First-principles data

- SrCa8As6 [R-3, no. 148], temperature: 300 K: r2SCAN+rVV10 median mean free path of heat-carrying phonons 24 nm, median group velocity v_g of the heat carriers 2.9 km s⁻¹, median heat-carrier lifetime 6.9 ps
- Rh(SO4)F [P-1, no. 2]: DFT-r2SCAN (remark: without LO-TO splitting) highest-frequency Γ mode without LO–TO splitting 1145 cm⁻¹
- orthorhombic FeAlO3: r2SCAN+U and HSE06 (remark: signs depend on the cell's orientation) e15 component of the piezoelectric stress tensor -0.30 C/m², e24 component of the piezoelectric stress tensor -0.17 C/m², e31 component of the piezoelectric stress tensor 0.00 C/m², e32 component of the piezoelectric stress tensor 0.22 C/m², e33 component of the piezoelectric stress tensor -0.46 C/m²
- Ru3IrO8 [Immm]: DFT-r2SCAN square root of the a-axis mean-square displacement of Ru at 298 K 0.043 Å, root mean square displacement (RMSD) of Ru along the crystallographic b axis at 298 K 0.049 Å, rms thermal displacement of Ru atoms parallel to c at 298 K 0.048 Å, square root of the a-axis mean-square displacement of Ir at 298 K 0.041 Å, root mean square displacement (RMSD) of Ir along the crystallographic b axis at 298 K 0.045 Å, rms thermal displacement of Ir atoms parallel to c at 298 K 0.046 Å